Calculated properties

Crystal; Functional; Shortest bond from adsorbate Ni to surface Si [Å]; Shortest bond from adsorbate Ni to surface Ni [Å]; Shortest bond from adsorbate C to surface Ni [Å]; Longest Ni-C bond length within the adsorbate [Å]; Longest C-O bond length within the adsorbate [Å]
Ni(CO)2 on the Ni/Si-terminated NiSi(010) surface (b < a < c setting); rev-vdW-DF2; 2.27; 2.44; 1.86; 2.01; 1.17